First-principles data

PtPd₆Ba₂Sb (C2/m, monoclinic) by DFT-r2SCAN → ⟨ε_2^inter⟩ (800–2500 nm) 29
SnPt₆Ba₂P (C2/m, monoclinic) by DFT-r2SCAN → ⟨ε_2^inter⟩ (800–2500 nm) 26